When the (2 1 0) ZnIrHf surface in Pnma, No. 62 is calculated with DFT (r2SCAN), the specific surface energy is 1.57 J/m^2.
When the (1 1 2) MoB-type WB surface is calculated with DFT (r2SCAN), the specific surface energy is 2.43 J/m^2.
When the (100) surface of Ca7SiN6 in Pbcn is calculated with DFT (r2SCAN), the specific surface energy is 1.17 J/m^2.
We ran DFT (r2SCAN) on the (0 1 0) ReLi5O5 surface in C2/m, No. 12 and found that its specific surface energy is 0.86 J/m^2.
When the (01-11) Mn3Ta surface in P3m1, No. 156 is calculated with DFT (r2SCAN), the specific surface energy is 2.43 J/m^2.
When the (1 0 3) CoFeMg surface in Imma, No. 74 is calculated with DFT (r2SCAN), the specific surface energy is 1.78 J/m^2.
When the (1 0 0) NbCs4O4 surface in I-4, No. 82 is calculated with r2SCAN+rVV10 (remark: perhaps lowered by a distortion), the specific surface energy is 0.15 J/m^2.
We ran DFT (r2SCAN) on the (001) surface of La2PtO4 in I4/mmm (remark: perhaps lowered by a distortion) and found that its specific surface energy is 1.16 J/m^2.
We ran DFT (r2SCAN) on the (2 0 -1) MoYN2 surface in P-1, No. 2 and found that its specific surface energy is 1.29 J/m^2.
We ran DFT (r2SCAN) on the (3 1 0) AlTcHf2 surface in Fm-3m, No. 225 and found that its specific surface energy is 2.16 J/m^2.
We ran DFT (r2SCAN) on the (1 0 0) BaSi2-type SrGe2 surface and found that its specific surface energy is 0.54 J/m^2.
We ran DFT (r2SCAN) on the (2 1 2) Al3Fe surface in P4_2/mnm, No. 136 (spin-paired calculation) (remark: may be polar) and found that its specific surface energy is 1.96 J/m^2.
We ran DFT (r2SCAN) on the (11-22) AgCaAs surface in P-62m, No. 189 and found that its specific surface energy is 0.91 J/m^2.
We ran DFT (r2SCAN) on the (10-11) epsilon-W2C surface and found that its specific surface energy is 2.94 J/m^2.
We ran DFT (PBEsol) on the (02-21) Al3NiZr2 surface in R-3m, No. 166 (spin-paired calculation) and found that its specific surface energy is 1.92 J/m^2.
We ran r2SCAN+rVV10 on the (1 0 0) Zn2GeSe4 surface in I-42m, No. 121 and found that its specific surface energy is 0.52 J/m^2.